When cubic MgZrPdAg intermetallic (F-43m) is calculated with LDA, the cell volume per atom is 17.1 Å³ per atom.

When hexagonal MgCdSSe (P6_3mc) is calculated with BEEF-vdW, the cell volume per atom is 26.7 Å³ per atom.